Calculated properties

PET-OMat-S (machine-learned potential) run on Ba₂Cu₄Zn₅ (C2/m) finished: G_VRH = 16.31 GPa, Hill Young's modulus E_H = 43.51 GPa, Poisson's ratio ν_H in the Hill approximation = 0.334, polycrystalline longitudinal sound velocity = 3.276 km s⁻¹, speed of sound (shear waves, polycrystal) = 1.636 km s⁻¹, Debye temperature from elastic constants = 197.4 K
MACE-MPA-0 (machine-learned potential) run on Rb4Al3InBi4H4 (P3m1) finished: G_VRH = 9.10 GPa, Hill Young's modulus E_H = 23.67 GPa, C11 = 39.01 GPa, C12 = 16.01 GPa, C13 = 12.80 GPa, C33 = 23.66 GPa
MACE-MPA-0 (machine-learned potential) run on Ti₁₂ZnSn₃ (Im-3m) finished: G_VRH = 36.67 GPa, Hill Young's modulus E_H = 98.90 GPa, highest phonon frequency at q = 0 for the cell used in the calculation = 200.8 1/cm, energy of mixing ΔE_mix (reference states: Ti₃Sn and Ti₃Zn, both in space group Pm-3m) = 4.062 meV per atom, Poisson's ratio ν_H in the Hill approximation = 0.348
PET-MAD-S 1.6 (machine-learned potential) run on Y₈P₄TeSe₃ (Imm2) finished: G_VRH = 44.14 GPa, Hill Young's modulus E_H = 108.7 GPa, highest phonon frequency at q = 0 for the cell used in the calculation = 305.3 1/cm, energy of mixing ΔE_mix (reference states: Y₂PTe and Y₂PSe, both in space group P63/mmc) = 6.860 meV per atom, Poisson's ratio ν_H in the Hill approximation = 0.231, polycrystalline longitudinal sound velocity = 4.980 km s⁻¹
PET-OMat-S (machine-learned potential) run on FeNi₃B₂ (Fmm2) finished: G_VRH = 97.32 GPa, Hill Young's modulus E_H = 257.9 GPa, highest phonon frequency at q = 0 for the cell used in the calculation = 492.4 1/cm, Poisson's ratio ν_H in the Hill approximation = 0.325, polycrystalline longitudinal sound velocity = 6.865 km s⁻¹, speed of sound (shear waves, polycrystal) = 3.495 km s⁻¹
EAM (force field) run on Ta3W3Mo2 (Immm) finished: G_VRH = 109.4 GPa, Hill Young's modulus E_H = 286.5 GPa, Poisson's ratio ν_H in the Hill approximation = 0.310, polycrystalline longitudinal sound velocity = 4.951 km s⁻¹, speed of sound (shear waves, polycrystal) = 2.600 km s⁻¹, Debye temperature from elastic constants = 340.0 K
SevenNet-0+D3(BJ) (machine-learned potential) run on MgCdZn2Si2O8 (Pm) finished: G_VRH = 62.46 GPa, Hill Young's modulus E_H = 167.1 GPa, highest phonon frequency at q = 0 for the cell used in the calculation = 789.1 1/cm, energy of mixing ΔE_mix (reference states: CdZnSiO₄ and MgZnSiO₄, both in space group P2/m) = 5.952 meV per atom, Poisson's ratio ν_H in the Hill approximation = 0.338, polycrystalline longitudinal sound velocity = 6.740 km s⁻¹
MACE-MPA-0 (machine-learned potential) run on Cu₂CdSnBi₂ (P-4m2) finished: G_VRH = 11.81 GPa, Hill Young's modulus E_H = 33.00 GPa, energy of mixing ΔE_mix (reference states: CuSnBi and CuCdBi, both in space group F-43m) = -1.847 meV per atom, Poisson's ratio ν_H in the Hill approximation = 0.397, polycrystalline longitudinal sound velocity = 2.787 km s⁻¹, speed of sound (shear waves, polycrystal) = 1.154 km s⁻¹
PET-OMAD-S+D3(BJ) (machine-learned potential) run on CaZnAsCl (R-3m) finished: G_VRH = 25.29 GPa, Hill Young's modulus E_H = 63.32 GPa, C11 = 103.4 GPa, C12 = 36.66 GPa, C13 = 24.24 GPa, C33 = 44.25 GPa
EAM (force field) run on Pt4Ag (C2/m) finished: G_VRH = 55.16 GPa, Hill Young's modulus E_H = 152.3 GPa, C11 = 337.0 GPa, C12 = 200.3 GPa, C13 = 159.5 GPa, C33 = 248.1 GPa
PET-OMAD-S (machine-learned potential) run on HfZr3V3N7 (R3m) finished: G_VRH = 134.2 GPa, Hill Young's modulus E_H = 342.9 GPa, C11 = 417.1 GPa, C12 = 167.9 GPa, C13 = 188.3 GPa, C33 = 391.6 GPa
PET-OMat-S (machine-learned potential) run on Fe₃CoNi₄ (R3m) finished: G_VRH = 58.02 GPa, Hill Young's modulus E_H = 120.1 GPa, C11 = 194.7 GPa, C12 = 23.58 GPa, C13 = -51.61 GPa, C33 = 170.1 GPa
PET-OMat-S (machine-learned potential) run on Hf8In3GaC4 (Imm2) finished: G_VRH = 86.91 GPa, Hill Young's modulus E_H = 213.1 GPa, highest phonon frequency at q = 0 for the cell used in the calculation = 616.1 1/cm, energy of mixing ΔE_mix (reference states: Hf₂GaC and Hf₂InC, both in space group P63/mmc) = 6.102 meV per atom, Poisson's ratio ν_H in the Hill approximation = 0.226, polycrystalline longitudinal sound velocity = 4.675 km s⁻¹
DFT (PBEsol) run on AgInTe4 (P-1) finished: G_VRH = 17.88 GPa, Hill Young's modulus E_H = 47.70 GPa, Poisson's ratio ν_H in the Hill approximation = 0.334, polycrystalline longitudinal sound velocity = 3.132 km s⁻¹, speed of sound (shear waves, polycrystal) = 1.562 km s⁻¹, Debye temperature from elastic constants = 172.5 K
MACE-MPA-0 (machine-learned potential) run on Sc3Pd2Zn3 (P-62m) finished: G_VRH = 31.47 GPa, Hill Young's modulus E_H = 82.69 GPa, C11 = 109.8 GPa, C12 = 52.68 GPa, C13 = 60.08 GPa, C33 = 101.4 GPa
PET-OMat-S (machine-learned potential) run on Hf₂TiNi (P4/mmm) finished: G_VRH = 41.01 GPa, Hill Young's modulus E_H = 110.5 GPa, C11 = 179.8 GPa, C12 = 77.89 GPa, C13 = 108.7 GPa, C33 = 136.4 GPa
DFT (PBEsol) run on MgAgInSeS₂ (Cm) finished: G_VRH = 15.06 GPa, Hill Young's modulus E_H = 41.53 GPa, highest phonon frequency at q = 0 for the cell used in the calculation = 353.1 1/cm, energy of mixing ΔE_mix (reference states: MgAgInSe₃ and MgAgInS₃, both in space group Cm) = 11.2 meV per atom, Poisson's ratio ν_H in the Hill approximation = 0.378, polycrystalline longitudinal sound velocity = 4.184 km s⁻¹
HSE06 hybrid DFT run on NaInP (P-1) finished: G_VRH = 17.24 GPa, Hill Young's modulus E_H = 44.46 GPa, Poisson's ratio ν_H in the Hill approximation = 0.289, polycrystalline longitudinal sound velocity = 3.965 km s⁻¹, speed of sound (shear waves, polycrystal) = 2.158 km s⁻¹, Debye temperature from elastic constants = 244.3 K
WC run on MgCd₂Hg₂Se₅ (I-4m2) finished: G_VRH = 13.43 GPa, Hill Young's modulus E_H = 37.06 GPa, C11 = 74.02 GPa, C12 = 34.30 GPa, C13 = 46.10 GPa
MACE-MPA-0 (machine-learned potential) run on Mn₃PtNi₄ (Cmmm) finished: G_VRH = 72.10 GPa, Hill Young's modulus E_H = 186.9 GPa, Poisson's ratio ν_H in the Hill approximation = 0.296, polycrystalline longitudinal sound velocity = 5.043 km s⁻¹, speed of sound (shear waves, polycrystal) = 2.716 km s⁻¹, Debye temperature from elastic constants = 387.6 K
PET-OMat-S (machine-learned potential) run on ZrTi₃Fe₄H₄ (Fmm2) finished: G_VRH = 62.81 GPa, Hill Young's modulus E_H = 166.0 GPa, highest phonon frequency at q = 0 for the cell used in the calculation = 1253 1/cm, energy of mixing ΔE_mix (reference states: TiFeH and ZrFeH, both in space group Pmma) = 18.09 meV per atom, Poisson's ratio ν_H in the Hill approximation = 0.322, polycrystalline longitudinal sound velocity = 6.092 km s⁻¹
EAM (force field) run on Ta₃Pt (Pm-3n) finished: G_VRH = 51.15 GPa, Hill Young's modulus E_H = 140.0 GPa, C11 = 301.0 GPa, C12 = 115.0 GPa, C44 = 33.49 GPa, highest phonon frequency at q = 0 for the cell used in the calculation = 213.5 1/cm
PET-OMat-S (machine-learned potential) run on FePt₂Au (R-3m) finished: G_VRH = 48.72 GPa, Hill Young's modulus E_H = 133.8 GPa, C11 = 278.6 GPa, C12 = 144.3 GPa, C13 = 123.8 GPa, C33 = 251.5 GPa
PET-OMat-S (machine-learned potential) run on MgNiN (P4/mmm) finished: G_VRH = 59.77 GPa, Hill Young's modulus E_H = 155.7 GPa, C11 = 164.4 GPa, C12 = 77.63 GPa, C13 = 72.53 GPa, C33 = 546.0 GPa
MACE-MPA-0 (machine-learned potential) run on Co₃Ni₂O₈ (C2/m) finished: G_VRH = 62.98 GPa, Hill Young's modulus E_H = 166.1 GPa, Poisson's ratio ν_H in the Hill approximation = 0.319, polycrystalline longitudinal sound velocity = 6.502 km s⁻¹, speed of sound (shear waves, polycrystal) = 3.353 km s⁻¹, Debye temperature from elastic constants = 525.4 K
PET-OMat-S (machine-learned potential) run on Rh₂₁NiPt₂ (Immm) finished: G_VRH = 134.3 GPa, Hill Young's modulus E_H = 340.1 GPa, highest phonon frequency at q = 0 for the cell used in the calculation = 238.7 1/cm, energy of mixing ΔE_mix (reference states: Rh₇Pt and Rh₇Ni, both in space group Fm-3m) = -1.209 meV per atom, Poisson's ratio ν_H in the Hill approximation = 0.266, polycrystalline longitudinal sound velocity = 5.727 km s⁻¹
SevenNet-l3i5 (machine-learned potential) run on Co₃GaAl₃ (R-3m) finished: G_VRH = 65.37 GPa, Hill Young's modulus E_H = 170.9 GPa, C11 = 249.4 GPa, C12 = 107.7 GPa, C13 = 83.40 GPa, C33 = 279.8 GPa
optB86b-vdW run on ordered Sc₀.₂₅Al₀.₇₅N (P-43m) finished: G_VRH = 81.07 GPa, Hill Young's modulus E_H = 211.6 GPa, energy of mixing ΔE_mix (reference states: AlN and ScN, both in space group F-43m) = 82.29 meV per atom, Poisson's ratio ν_H in the Hill approximation = 0.305, polycrystalline longitudinal sound velocity = 9.377 km s⁻¹, speed of sound (shear waves, polycrystal) = 4.968 km s⁻¹
PET-OMat-S (machine-learned potential) run on La₂Pt₂SiGe₃ (Amm2) finished: G_VRH = 41.25 GPa, Hill Young's modulus E_H = 108.5 GPa, highest phonon frequency at q = 0 for the cell used in the calculation = 346.7 1/cm, energy of mixing ΔE_mix (reference states: LaPtSi₂ and LaPtGe₂, both in space group Cmcm) = 25.24 meV per atom, Poisson's ratio ν_H in the Hill approximation = 0.315, polycrystalline longitudinal sound velocity = 4.117 km s⁻¹
PET-OMat-S (machine-learned potential) run on TiNbMnRu (F-43m) finished: G_VRH = 95.81 GPa, Hill Young's modulus E_H = 249.0 GPa, C11 = 386.8 GPa, C12 = 117.1 GPa, C44 = 76.01 GPa, Poisson's ratio ν_H in the Hill approximation = 0.299
PET-OMat-S (machine-learned potential) run on ScCuIn (P6₃/mmc) finished: G_VRH = 37.98 GPa, Hill Young's modulus E_H = 98.31 GPa, C11 = 152.9 GPa, C12 = 75.68 GPa, C13 = 43.36 GPa, C33 = 107.8 GPa
r2SCAN meta-GGA run on BeZnS₂ (Pmn2₁) finished: G_VRH = 49.58 GPa, Hill Young's modulus E_H = 125.3 GPa, Poisson's ratio ν_H in the Hill approximation = 0.264, polycrystalline longitudinal sound velocity = 6.723 km s⁻¹, speed of sound (shear waves, polycrystal) = 3.809 km s⁻¹, Debye temperature from elastic constants = 492.1 K